A sheet of Ga₃AlTe₂SeS was studied in LDA (remark: doubtful: it includes the strain energy of another functional's geometry), where its mixing enthalpy ΔH_mix with respect to Al₄Te₂SeS and Ga₄Te₂SeS in the same 2D structure equals -25.01 meV atom⁻¹.